Compound; Case; Theory; Remark; Result
gas-phase conversion of WCl2F4 to WCl3F3 via protonolysis by HCl with release of HF; -; ωB97X-D3(BJ); -; "entropy of activation at 298 K with respect to the free reactants (singlet channel, 1 bar standard state) -143.1 J/(mol K); zero-point energy of the singlet transition state relative to the separated reactants 2.1 kJ/mol"
the gas-phase ligand exchange WH2Cl3 + SiH4 → WH3Cl2 + SiH3Cl; -; ωB97X-D3(BJ); a structure keeps a stray imaginary mode; "doublet TS entropy relative to isolated reactants (T = 298 K, p = 1 bar) -163.9 J/(mol K); ZPE contribution to ΔH‡ relative to the separated reactants on the doublet surface 11.5 kJ/mol"
gas-phase reaction Hf(CH3O)(MeCp)2(CH3) + HOSiH2OSiH2OH → Hf(OSiH2OSiH2OH)(MeCp)2(CH3) + CH3OH; "path: proton relay through the neighboring OH; second reactant: a molecular model of a pair of neighbouring silanols; surface modeled: silica"; ωB97X-D3(BJ); -; "entropy of activation at 298 K with respect to the free reactants (singlet channel, 1 bar standard state) -257.9 J/(mol K); zero-point energy of the singlet transition state relative to the separated reactants 5.4 kJ/mol"
gas-phase reaction TiCl3(OtBu) → TiCl3(OH) + Me2C=CH2; -; PBE0-D3(BJ); not checked against measurements; entropy of activation at 298 K and 1 bar (one step) 16 J/(mol K)
the gas-phase abstraction In(CH3)3 + CF3 → In(CH2)(CH3)2 + CHF3; -; ωB97X-D3(BJ); -; "doublet TS entropy relative to isolated reactants (T = 298 K, p = 1 bar) -163.0 J/(mol K); ZPE contribution to ΔH‡ relative to the separated reactants on the doublet surface -9.7 kJ/mol"
the gas-phase protolysis AlH(CH3)2 + PH3 → AlH(CH3)(PH2) + CH4; -; ωB97X-D3(BJ); -; "entropy of activation at 298 K with respect to the free reactants (singlet channel, 1 bar standard state) -151.9 J/(mol K); zero-point energy of the singlet transition state relative to the separated reactants 3.8 kJ/mol"
homogeneous gas reaction Ta(CH3)3Cl2 + H → Ta(CH2)(CH3)2Cl2 + H2 (abstraction by H); -; ωB97X-D3(BJ); -; "doublet TS entropy relative to isolated reactants (T = 298 K, p = 1 bar) -77.7 J/(mol K); ZPE contribution to ΔH‡ relative to the separated reactants on the doublet surface -5.8 kJ/mol"
gas-phase protolysis Hf(N(CH3)2)4 + (CH3)2NNH2 → Hf(CH3N(CH3)NH)(N(CH3)2)3 + HN(CH3)2; -; ωB97X-D3(BJ); -; "entropy of activation at 298 K with respect to the free reactants (singlet channel, 1 bar standard state) -222.9 J/(mol K); zero-point energy of the singlet transition state relative to the separated reactants -0.2 kJ/mol"
gas-phase protolysis TaH3Cp2 + CH3C(O)OH → TaH3(CH3C(O)O)Cp + CpH; -; ωB97X-D3(BJ); -; "entropy of activation at 298 K with respect to the free reactants (singlet channel, 1 bar standard state) -155.5 J/(mol K); zero-point energy of the singlet transition state relative to the separated reactants -14.5 kJ/mol"
gas-phase silylation Mo(CH2CHCH2)Cp(CO)2 + Si2Cl6 → Mo(SiCl3)Cp(CO)2 + SiCl3CH2CHCH2; -; ωB97X-D3(BJ); -; "entropy of activation at 298 K with respect to the free reactants (singlet channel, 1 bar standard state) -198.1 J/(mol K); zero-point energy of the singlet transition state relative to the separated reactants -0.5 kJ/mol"
gas-phase reaction Al(Me-amd)(CH3)2 → Al(CH3NC(CH2)NCH3)(CH3) + CH4; Me-amd: N,N'-dimethylacetamidinate; PBE0-D3(BJ); the same calculation in ωB97M-V missed its lab check on main-group barriers; activation entropy at 298 K and 1 bar (one step) -38 J/(mol K)
gas-phase abstraction Si(CH3)3(N(CH3)2) + NH2 → Si(CH3)3(N(CH2)(CH3)) + NH3; -; ωB97X-D3(BJ); -; "doublet TS entropy relative to isolated reactants (T = 298 K, p = 1 bar) -140.1 J/(mol K); ZPE contribution to ΔH‡ relative to the separated reactants on the doublet surface -0.7 kJ/mol"
gas-phase exchange Ru(CH2CHCH2)2(cod) + SiH2Cl2 = Ru(CH2CHCH2)(cod)Cl + SiH2ClCH2CHCH2; cod: 1,5-cyclooctadiene; ωB97X-D3(BJ); -; "entropy of activation at 298 K with respect to the free reactants (singlet channel, 1 bar standard state) -175.2 J/(mol K); zero-point energy of the singlet transition state relative to the separated reactants 0.5 kJ/mol"